Relaxed structures from a DFT study of the reaction Si-Si + H2 → Si-H + H-Si of one molecule with one Si-Si bond in amorphous SiOₓ with x = 1.75 (modelled as Si40O70)

They can include metastable forms, forms that only their symmetry keeps from distorting, and reference structures, such as a clean host or a free molecule. Many lattices were held, and may come from another functional. Learned potentials proposed many of the starting structures, and made any amorphous part.

A cell of the film after the reaction (2 H, 70 O and 40 Si atoms), relaxed in r2SCAN+rVV10:
112
Lattice="11.6519 -0.2501 0.1872 -0.25 11.7529 0.1363 0.1864 0.1357 11.909" pbc="T T T"
O 5.486 3.155 0.227
O 11.46 2.876 0.411
O 8.023 3.724 0.814
Si 6.423 8.563 0.773
O 2.339 7.113 1.079
Si 11.265 4.309 1.151
O 7.921 8.468 1.386
O 1.128 0.966 1.493
Si 2.67 1.55 1.452
Si 9.077 4.505 1.778
O 8.691 6.056 2.006
O 5.408 8.268 2.013
O 2.821 2.93 2.309
O 0.328 4.634 2.42
Si 8.724 7.597 2.475
Si 2.234 7.831 2.544
O 10.217 8.202 2.517
O 1.135 9.033 2.538
O 4.137 10.449 2.476
Si 3.995 0.183 2.818
O 10.339 1.422 2.803
Si 11.671 0.498 2.867
Si 4.254 8.903 2.968
O 9.048 3.725 3.201
O 11.032 10.678 3.153
O 5.326 1.008 3.282
Si 11.313 9.085 3.313
O 7.93 1.374 3.636
O 1.703 6.675 3.556
Si 1.187 5.13 3.695
Si 9.297 2.233 3.764
Si 2.929 3.655 3.762
O 4.368 4.409 3.881
O 8.04 7.703 3.94
O 0.704 1.317 4.022
O 3.009 -0.005 4.125
Si 6.475 1.437 4.326
O 4.657 8.873 4.543
O 6.658 5.525 4.599
O 11.267 8.553 4.842
Si 2.045 1.068 4.877
O 2.831 2.502 4.933
O 6.278 2.932 4.909
Si 5.581 4.372 4.958
O 0.239 5.107 5.034
Si 7.201 6.97 5.124
O 9.739 2.462 5.316
O 6.494 0.436 5.594
Si 5.369 8.211 5.849
H 1.483 0.518 6.089
O 2.482 5.525 6.215
O 4.97 4.646 6.441
Si 0.882 5.623 6.439
O 8.208 6.751 6.391
Si 11.164 8.228 6.42
H 3.583 0.465 6.624
O 4.357 7.207 6.615
O 0.395 7.155 6.694
Si 9.663 2.187 6.911
O 0.03 9.872 6.914
Si 3.886 5.718 6.984
O 5.671 9.332 6.983
Si 7.174 0.424 7.071
O 8.736 0.871 7.064
Si 9.066 7.81 7.317
O 11.174 1.966 7.478
O 8.242 9.222 7.493
O 0.58 4.566 7.636
O 2.181 2.288 7.699
Si 2.825 0.78 7.842
O 8.935 3.324 7.845
Si 6.86 9.998 7.861
O 6.304 1.437 8.019
Si 0.752 2.992 8.039
Si 0.143 10.528 8.38
O 1.398 11.515 8.401
O 3.659 5.518 8.557
O 3.947 0.555 8.983
O 10.463 11.07 9.094
Si 5.326 1.331 9.303
Si 8.873 3.81 9.398
O 9.401 5.327 9.44
Si 9.043 6.901 9.448
O 0.324 9.287 9.4
O 6.54 9.947 9.469
O 0.687 2.856 9.645
O 4.822 2.786 9.769
O 7.493 7.16 9.87
Si 3.651 6.008 10.088
O 7.431 3.758 10.158
O 9.826 2.905 10.319
O 4.913 6.985 10.339
O 2.309 6.855 10.392
O 6.101 0.524 10.477
O 10.016 7.542 10.576
Si 9.941 11.277 10.633
O 8.344 11.476 10.649
Si 6.803 10.975 10.712
Si 11.197 2.332 10.935
Si 11.126 8.659 10.914
Si 6.369 7.068 11.044
O 3.663 4.71 11.071
O 10.948 0.762 11.19
Si 4.312 3.235 11.236
O 10.37 9.967 11.485
Si 6.997 4.12 11.699
O 6.622 5.68 11.835
Si 1.486 7.051 11.766
O 0.55 8.361 11.771
O 3.282 2.14 11.852
O 0.51 5.785 11.923
O 6.454 10.205 12.083
